First-principles data

According to PBEsol+SOC, Ti3CN2 (P-3m1, trigonal) has an energy of formation of -1.61 eV/atom.
At the PET-OMat-S (machine-learned potential) level, YGa6 (Pm-3m, cubic) shows an energy of formation of 0.45 eV/atom.
At the MACE-MPA-0 (machine-learned potential) level, HfPt2Sn (Fm-3m, cubic) shows an energy of formation of -0.76 eV/atom.
According to PET-OMAD-S (machine-learned potential), Nb2HfCN2 (I4/mmm) has an energy of formation of -1.19 eV/atom.
At the DFT (PBEsol) level, PtCuAl (Imm2, orthorhombic) shows an energy of formation of -0.61 eV/atom.
According to DFT-LDA, InGaN2 (P3m1) has an energy of formation of -0.39 eV/atom.
According to PET-OMAD-S (machine-learned potential), Hf2VN3 (P-3m1, trigonal) has an energy of formation of -1.65 eV/atom.
According to PET-MAD-S 1.6 (machine-learned potential), RbCaAs (P4/nmm, tetragonal) has an energy of formation of -1.05 eV/atom.
At the DFT-LDA level, BaSr2Hg3 (P-3m1, trigonal) shows an energy of formation of -0.61 eV/atom.
According to PET-OMat-S (machine-learned potential), NaMgGe (P4/nmm, tetragonal) has an energy of formation of -0.14 eV/atom.
According to PET-OMat-S (machine-learned potential), V3CdN (Pm-3m, cubic) has an energy of formation of -0.40 eV/atom.
At the DFT (PBEsol) level, titanium dioxide-B shows an energy of formation of -3.16 eV/atom. Experimentally, TiO2 (rutile, P42/mnm) has a formation enthalpy of -912.7 kJ/mol (298 K).
At the MACE-MPA-0 (machine-learned potential) level, TaSiN2 (P3m1, trigonal) shows an energy of formation of -0.73 eV/atom.
According to DFT (PBE), InScN2 (R3m, rhombohedral) (remark: doubtful: it includes the strain energy of another functional's geometry) has an energy of formation of -0.74 eV/atom.
According to r2SCAN meta-GGA, CrB-type LaGa (Cmcm, orthorhombic) has an energy of formation of -0.69 eV/atom.
According to MACE-MPA-0 (machine-learned potential), In2ScN3 (P-3m1, trigonal) has an energy of formation of -0.47 eV/atom.